Computed values

[DFT (r2SCAN)] Na₂N₂F (space group R3̄m, #166): nearest-neighbour spacing d(N–N) = 1.16 Å, NN Na–F separation = 2.31 Å
[DFT (r2SCAN)] Cr₂TlK₃O₈ (space group P3̄m1, #164): NN Cr–O separation = 1.62 Å, NN K–O separation = 2.54 Å, NN Tl–O separation = 2.67 Å
[DFT (r2SCAN)] AuCoY₃ (space group C2/m, #12): nearest-neighbour spacing d(Co–Co) = 2.27 Å, NN Y–Co separation = 2.72 Å, nearest-neighbour spacing d(Au–Au) = 2.87 Å
[DFT (r2SCAN)] ZnLa₃Ge₂ (space group Pnma, #62): NN Zn–Ge separation = 2.60 Å, NN La–Zn separation = 3.04 Å, NN La–Ge separation = 3.15 Å